DFT results

Task: estimate the r2SCAN+rVV10 result for GaSb(110) grown on DyNiSb(110), coincidence cell 2.
Answer: work of separation 1.51 J/m², shortest distance across 2.37 Å and interface dipole 0.762 eV

Task: estimate the DFT (r2SCAN) result for the BaTi/HfO<sub>2</sub> interface (remark: a learned potential made the glass; this method failed a lab check: effective work function on HfO₂).
Answer: effective work function 3.24 eV

Q: What does r2SCAN+rVV10 with HSE06 band edges give for K<sub>2</sub>PdCl<sub>4</sub>(001) on SiO<sub>2</sub>(001) (P4<sub>1</sub>2<sub>1</sub>2)?
A: The valence offset (film less substrate) is 1.94 eV and the conduction offset (film less substrate) is -2.57 eV.

Task: estimate the r2SCAN+rVV10 result for SiS<sub>2</sub>(010) grown on Ge(110), coincidence cell 4.
Answer: work of separation 0.211 J/m², shortest distance across 3.43 Å and interface dipole -0.288 eV

Q: What does r2SCAN+rVV10 give for RbErS<sub>2</sub>(10-11) grown on hexagonal MoTe<sub>2</sub>(0001), coincidence cell 2?
A: The work of separation is 0.214 J/m², the shortest distance across is 3.45 Å and the interface dipole is -0.872 eV.

Task: estimate the r2SCAN+rVV10 result for I4/mcm TiSb2(101) on I-4 Cu2ZnSnS4(100).
Answer: shortest distance across 2.28 Å and interface dipole -0.499 eV

Task: estimate the r2SCAN+rVV10 with HSE06 band edges result for ML MoSSe (Se side down) contacted by Tl(10-10) (remark: this method failed a lab check: a barrier's change between two contacts, against spectra).
Answer: electron barrier 0.484 eV and hole barrier 1.46 eV

Q: What does r2SCAN+rVV10 with HSE06 band edges give for a ScAl<sub>3</sub>(111)/MgTiO<sub>3</sub>(0001) stack (remark: this method failed a lab check: a barrier's change between two metals on one substrate)?
A: The electron barrier is 0.541 eV and the hole barrier is 4.73 eV.

Task: estimate the r2SCAN+rVV10 with HSE06 band edges result for CdZnTe<sub>2</sub>(100) [zincblende (110)] on SiC(110) (F-43m).
Answer: valence offset (film less substrate) 0.958 eV and conduction offset (film less substrate) 0.264 eV

Task: estimate the r2SCAN+rVV10 with HSE06 band edges result for FeSi(100) on BPO<sub>4</sub>(100).
Answer: valence offset (film less substrate) 7.22 eV and conduction offset (film less substrate) -0.957 eV

Q: What does r2SCAN+rVV10 with HSE06 band edges give for Tb<sub>2</sub>O<sub>2</sub>Te(103) on CaF<sub>2</sub>(110), coincidence cell 2 (remark: 4f levels left out)?
A: The valence offset (film less substrate) is 6.09 eV and the conduction offset (film less substrate) is -1.64 eV.

Q: What does r2SCAN+rVV10 with HSE06 band edges give for SrMg<sub>2</sub>Sb<sub>2</sub>(0001) on LaSF(101), coincidence cell 3?
A: The valence offset (film less substrate) is 2.47 eV and the conduction offset (film less substrate) is 1.41 eV.

Task: estimate the r2SCAN+rVV10 result for YF<sub>3</sub>(010) grown on CuInS<sub>2</sub>(110).
Answer: work of separation 0.415 J/m², shortest distance across 2.12 Å and interface dipole -0.400 eV

Q: What does r2SCAN+rVV10 with HSE06 band edges give for P63/mmc NiAs(10-11) on Pnma CaSnO3(010) (remark: this method failed a lab check: a barrier's change between two metals on one substrate)?
A: The electron barrier is 1.17 eV and the hole barrier is 3.04 eV.

Q: What does r2SCAN+rVV10 with HSE06 band edges give for ferroelectric orthorhombic HfO<sub>2</sub>(100) on LuNbO<sub>4</sub>(010)?
A: The valence offset (film less substrate) is 0.122 eV and the conduction offset (film less substrate) is 0.960 eV.

Q: What does DFT (r2SCAN) give for the GaSi/Al<sub>2</sub>O<sub>3</sub> interface (remark: a learned potential made the glass; this method failed a lab check: effective work function on HfO₂)?
A: The effective work function is 3.90 eV.